Simulation summary

Calculations on MgCu2 (space group Fd-3m, cubic) with optB88-vdW yield a longitudinal sound velocity of 4.90 km s⁻¹, a shear-wave speed of 2.47 km s⁻¹ and a Debye temperature θD of 337 K. As measured, MgCu2 (Fd-3m) has a Debye temperature of 336 K (C15, from elastic constants). Calculations on C15 HfV2 (space group Fd-3m, cubic) with revPBE yield a longitudinal sound velocity of 3.85 km s⁻¹, a shear-wave speed of 0.891 km s⁻¹ and a Debye temperature θD of 119 K. Measurements on it find a Debye temperature of 190 K (calorimetric, low-temperature specific heat). Calculations on Li (space group Im-3m) with vdW-DF3-opt2 yield a longitudinal sound velocity of 5.87 km s⁻¹, a shear-wave speed of 2.76 km s⁻¹ and a Debye temperature θD of 298 K. Experimentally, Li (Im-3m) has a longitudinal speed of sound of 6030 m/s (bcc, 293 K), a transverse speed of sound of 2820 m/s, or 2.82 km/s (at 12 MHz) and a Debye temperature of 344 K (bcc).